Calculated properties

KCaCO3F (11-20) surface (#187), 10.3 Å slab
functional: HSE06
ionization potential (IP): 7.0 eV

CuPt-ordered Ga2AsSb (R3m), (11-20) surface, 8.5 Å film
functional: PBE+D3(BJ)
ionization potential (IP): 4.7 eV

antifluorite K2O (1 1 0) surface, 11.2 Å slab
functional: r2SCAN
ionization potential (IP): 2.5 eV

ordered PbS0.5Se0.5 (1 1 0) surface (#123), 6.0 Å slab
functional: TPSS
ionization potential (IP): 4.3 eV